[PBEsol] SrIrZnO5 (strontium iridium zinc oxide) (space group C2/c, #15), Ir_Zn^{0}, 32-site supercell: density of states within about 0.4 eV of the Fermi energy = 0.578 states/eV per atom, DOS spin polarization near E_F = -2.53 %, total spin magnetic moment of the cell = 0.592 Bohr magnetons, maximum site-projected spin moment = 0.356 Bohr magnetons